Computed values

crystal  method  d_min(adatom–C) at the lowest-energy adsorption site [Å]  vertical distance above the outermost atom of the clean surface, at the minimum-energy site [Å]  atoms-in-molecules (AIM) charge at the lowest-energy site [e]  absolute Hirshfeld spin moment of the adatom at its most stable site [μ_B]
Pd_1 on clean TiC(100)  r2SCAN+rVV10  1.95  1.88  -0.20  0.00